Computed values

DFT-r2SCAN gives the point defect P(N) in hexagonal indium nitride a net atomic charge of P from Bader analysis, defect charge state 0 of -1.09 e.
PBE0-D3(BJ) predicts that gaseous [Cu(NMe2)]2 has a dipole moment μ of 0.00 D, an E(HOMO) of -5.08 eV, a theoretical HOMO–LUMO gap of 3.75 eV, a ZPE correction to the electronic energy of 431.4 kJ mol⁻¹, a standard absolute molar entropy, 298 K of 432 J/(mol K) and a harmonic frequency of the mode with the highest IR intensity of 2961 1/cm.